Simulation summary

With r2SCAN+rVV10, we obtain for tetragonal P42/nmc HfO₂ with Sn substituting 6.25% of the cations (epitaxially strained to the (111) plane of the polar phase at -2% biaxial strain, in its own lowest-energy orientation, single Hf₃₀Sn₂O₆₄ SQS) (remark: the tetragonal cell is distorted, and is tetragonal only on average) a mean Born effective charge of Sn of 4.45 e, a mean Born effective charge of Hf of 5.08 e and a mean Born effective charge of O of -2.52 e.

Calculations on monoclinic Hf₀.₅Zr₀.₅O₂ (P21/c) alloyed with Sn at 6.25% of the metal sites (epitaxially strained to the (001) plane of the polar phase at 0% biaxial strain, in its own lowest-energy orientation, single Hf₁₅Zr₁₅Sn₂O₆₄ SQS) with r2SCAN+rVV10 yield a mean Born effective charge of Sn of 4.57 e, a mean Born effective charge of Hf of 5.17 e, a mean Born effective charge of Zr of 5.24 e and a mean Born effective charge of O of -2.58 e.

Calculations on P42/nmc HfO₂ containing 6.25 cation% Sn and non-compensating O vacancies on 3.12% of the O sublattice (cell and ions relaxed to zero stress, single Hf₃₀Sn₂O₆₂ SQS cell) with r2SCAN+rVV10 (remark: the tetragonal cell is distorted, and is tetragonal only on average; the cell is held, and may deform if free) yield a mean Born effective charge of Sn of 3.24 e, a mean Born effective charge of Hf of 5.26 e and a mean Born effective charge of O of -2.65 e.

With r2SCAN+rVV10, we obtain for tetragonal (P42/nmc) Hf0.5Zr0.5O2 with Sn on 6.25% of the cation sites and uncompensated vacancies on 1.56% of the O sites (stress-free, one quasi-random Hf15Zr15Sn2O63 cell) a mean Born effective charge of Sn of 3.80 e, a mean Born effective charge of Hf of 5.30 e, a mean Born effective charge of Zr of 5.39 e and a mean Born effective charge of O of -2.67 e.

Calculations on tetragonal (P42/nmc) Hf0.5Zr0.5O2 with Sn on 18.8% of the cation sites (stress-free, one quasi-random Hf13Zr13Sn6O64 cell) with r2SCAN+rVV10 yield a mean Born effective charge of Sn of 4.39 e, a mean Born effective charge of Hf of 5.25 e, a mean Born effective charge of Zr of 5.34 e and a mean Born effective charge of O of -2.56 e.

With r2SCAN+rVV10, we obtain for tetragonal P42/nmc HfO₂ with Sn substituting 6.25% of the cations (cell and ions relaxed to zero stress, single Hf₃₀Sn₂O₆₄ SQS cell) a mean Born effective charge of Sn of 4.36 e, a mean Born effective charge of Hf of 5.24 e and a mean Born effective charge of O of -2.59 e.

With r2SCAN+rVV10, we obtain for polar orthorhombic (Pca21) ZrO2 with Sn on 25% of the cation sites (stress-free, one quasi-random Zr24Sn8O64 cell) a mean Born effective charge of Sn of 4.52 e, a mean Born effective charge of Zr of 5.32 e and a mean Born effective charge of O of -2.56 e.

Calculations on Sn-substituted Pca2₁ HfO₂, 3.12% of cation sites (cell and ions relaxed to zero stress, single Hf₃₁SnO₆₄ SQS cell) with r2SCAN+rVV10 yield a mean Born effective charge of Sn of 4.56 e, a mean Born effective charge of Hf of 5.20 e and a mean Born effective charge of O of -2.59 e.